First-principles data

Task: estimate the mTASK result for a freestanding sheet of HgB2C8N8 (P-3m1, No. 164) (2 layers thick).
Answer: ionization potential 10.12 eV

Q: What does PBEsol give for CuRbO2 (Cmcm, No. 63)?
A: The ΔH_f is -1.03 eV per atom.